| Crystal | Space group | Case | Theory | Remark | Strain perpendicular to the (001) plane [%] |
|---|---|---|---|---|---|
| defect chalcopyrite HgIn₂Se₄ | - | -0.75% biaxial strain in the (001) plane | PBE | - | 0.774 |
| RhNiCu | I4mm | +1% biaxial strain in the (001) plane | PBE | doubtful | -1.611 |
| Ge2CO2 | I-4m2 | -2.4% biaxial strain in the (001) plane | PBE+D3(BJ) | - | 3.521 |
| Sc₃In₂N₅ (scandium indium nitride) | No. 139 | +3% biaxial strain in the (001) plane | PBEsol | - | -2.175 |
| TiNbRu2 | P4/mmm | -1% biaxial strain in the (001) plane | PBEsol | - | 1.513 |
| Mg₅Cd₂O₇ (magnesium cadmium oxide) | No. 139 | +1.5% biaxial strain in the (001) plane | PBE | - | -1.272 |
| Sr3CuFe2O6 | P4/mmm | +1.6% biaxial strain in the (001) plane | PBEsol | - | -1.372 |
| HfZrGe₂O₈ | No. 82 | -4.5% biaxial strain in the (001) plane | PBE | - | 4.596 |
| EuNi2As2 | I4/mmm | +0.8% biaxial strain in the (001) plane | PBE | - | -0.884 |
| Pt₂NCl | No. 115 | -0.8% biaxial strain in the (001) plane | PBEsol | - | 0.807 |
| chalcopyrite CuInSe₂ | - | -0.75% biaxial strain in the (001) plane | PBEsol | - | 0.989 |
| SnGe (tin germanide) | No. 119 | +0.8% biaxial strain in the (001) plane | r2SCAN | - | -0.700 |
| AuTlSe₂ (gold thallium selenide) | No. 119 | -0.5% biaxial strain in the (001) plane | r2SCAN | - | 0.637 |
| Li₂PbNAs | No. 123 | +0.5% biaxial strain in the (001) plane | PBE | - | -0.237 |
| KCuVN₂ (potassium copper vanadium nitride) | No. 115 | -1.5% biaxial strain in the (001) plane | PBEsol | - | 0.669 |
| Mn-Fe-Pt compound MnFePt₆ | No. 123 | +1% biaxial strain in the (001) plane | PBE | - | -1.148 |
| Fe-Co-Ni compound Fe₃Co₂Ni | No. 123 | -3.6% biaxial strain in the (001) plane | PBEsol | - | 7.711 |
| Sr₂HfMnO₆ (strontium hafnium manganese oxide) | No. 123 | -1.2% biaxial strain in the (001) plane | PBEsol | not the ground state | 0.573 |
| ZrO2 | P42/nmc | -2.4% biaxial strain in the (001) plane | PBE | - | 1.179 |
| Fe-Pt-Ni compound Fe₅Pt₂Ni₃ | No. 123 | -0.5% biaxial strain in the (001) plane | PBEsol | - | 0.553 |
| Hf₃Zr₂O₁₀ (hafnium zirconium oxide) | No. 139 | +3% biaxial strain in the (001) plane | r2SCAN | - | -0.958 |
| Ga₂AlAs₂Sb | No. 119 | +0.5% biaxial strain in the (001) plane | PBE | - | -0.461 |
| NbOCl₃ | No. 136 | -2.4% biaxial strain in the (001) plane | r²SCAN+D3(BJ) | - | 0.189 |
| MgNiH₂ (magnesium nickel hydride) | No. 123 | +1% biaxial strain in the (001) plane | PBEsol | doubtful | -0.892 |